Simulation summary

crystal & space group & system & theory & result \\
\hline
Sn3ZnO4 & Pmm2, orthorhombic & free-standing 2D crystal, 2 monolayers & r2SCAN+D3(BJ) & average nearest-neighbor distance 2.093 angstrom; separation of the outermost nuclei along the surface normal 7.143 angstrom; average interlayer spacing 4.834 angstrom \\
Bi4InSbTe9 & Cm, monoclinic & free-standing 2D crystal, 1L & PBE+D3(BJ) & average nearest-neighbor distance 3.032 angstrom; separation of the outermost nuclei along the surface normal 7.528 angstrom; lattice parameter a 4.313 angstrom; unit-cell edge length b 22.36 angstrom \\